Simulation summary

the aqueous conversion of [Si(C9H6NO)(OH)3] (trigonal bipyramidal, singlet, ligand bound by 1 phenolic O and 1 ring N) to [Si(C9H6NO)(OH)3] (tetrahedral, singlet, ligand bound by 1 phenolic O) (ligand, in any protonation state: 8-hydroxyquinolinate) was studied in r²SCAN-D4/SMD//B3LYP-D4 with no outer waters (remark: not checked against measurements), where its change in standard Gibbs free energy at 25 °C equals 0.9 kJ/mol.